DFT results

Task: estimate the transition-state theory on r2SCAN+rVV10 result for the reaction Si-O + NH3 → Si-NH2 + H-O of one molecule with one Si-O bond in Y₂Si₂O₇ in non-crystalline form (at one typical 1.64 Å bond of the attacked SiO4 unit, leaving O shared by 2 Si and 1 Y, its other bonds at 101° and 121° to this one) (remark: not checked against measurements; a learned potential made the glass; other bonds change too; the search is unsure in glasses with a metal; the highest of 2 saddles; rough, as the saddle's unstable mode wasn't resolved; includes a lasting rearrangement of the glass; no tunnelling or back reaction).
Answer: log10(r/s⁻¹) for the per-bond rate r at 400 °C and an equilibrium gas pressure of 1 bar -14.4 and log10(r/s⁻¹) for the per-bond rate r at 900 °C and an equilibrium gas pressure of 1 bar -6.5

Task: estimate the transition-state theory on r2SCAN+rVV10 result for the reaction Hf-O + H2 → Hf-H + H-O of one molecule with one Hf-O bond in La₂Hf₂O₇ in non-crystalline form (at one 2.15 Å bond picked for a low transition state and for a low product, with the attacked Hf bonded to 6 O, and the leaving O to 2 Hf and 2 La at angles of 90°, 123° and 126° to the bond) (remark: not checked against measurements; a learned potential made the glass; other bonds change too; the search is unsure in glasses with a metal; the energy may include a settling of the glass; no tunnelling or back reaction).
Answer: log10(r/s⁻¹) for the per-bond rate r at 400 °C and an equilibrium gas pressure of 1 bar 2.1 and log10(r/s⁻¹) for the per-bond rate r at 900 °C and an equilibrium gas pressure of 1 bar 4.0

Q: What does transition-state theory on r2SCAN+rVV10 give for the reaction Al-O + H2 → Al-H + H-O of one molecule with one Al-O bond in Al₃O₃N in non-crystalline form (one representative bond, length 1.79 Å, reacting Al center with 2 O and 2 N neighbors, departing O with 3 Al at 119° and 139° relative to the bond) (remark: not checked against measurements; a learned potential made the glass; other bonds change too; the search is unsure in glasses with a metal; rough, as the saddle's unstable mode wasn't resolved; the attacked bond doesn't fully break; no tunnelling or back reaction)?
A: The log10(r/s⁻¹) for the per-bond rate r at 400 °C and an equilibrium gas pressure of 1 bar is -15.0 and the log10(r/s⁻¹) for the per-bond rate r at 900 °C and an equilibrium gas pressure of 1 bar is -5.9.